Computed values

crystal & symmetry & system & theory & bulk modulus [GPa] \\
\hline
Hf$_4$Ni & I4/mmm & - & PET-OMat-S (machine-learned potential) & 106 \\
NbTiWCo & P4mm & - & PET-OMat-S (machine-learned potential) & 184 \\
Sc$_3$CuPt & P2/m & SL with (m, n) = (1, 1) & DFT (PBEsol) & 95 \\
ordered PdAl$_{0.5}$Ga$_{0.5}$ & P4/mmm & SL with (m, n) = (3, 3) & HSE06 hybrid DFT & 156 \\
LaPtCu2 & R3m & - & PET-OMat-S (machine-learned potential) & 81 \\
La$_2$Co$_2$NiPt & Pmma & SL with (m, n) = (1, 1) & PET-OMat-S (machine-learned potential) & 89 \\
TaCoNiAl & P3m1 & SL with (m, n) = (3, 3) & r2SCAN meta-GGA & 207 \\
MgTaPt$_2$ & P4/mmm & - & DFT (PBEsol) & 179 \\
HfTiV6 & P4mm & 1 + 1 superlattice & PET-MAD-S 1.6 (machine-learned potential) & 115 \\
TiRh$_4$ZnCdAl & P4mm & SL with (m, n) = (2, 2) & PET-MAD-S 1.6 (machine-learned potential) & 179 \\
ordered CaHf$_{0.5}$Ti$_{0.5}$Sb$_2$ & P2/m & SL with (m, n) = (1, 1) & PET-OMat-S (machine-learned potential) & 54 \\
Hf4Co2NiPt & Pm & 1 + 1 superlattice & MACE-MPA-0 (machine-learned potential) & 156 \\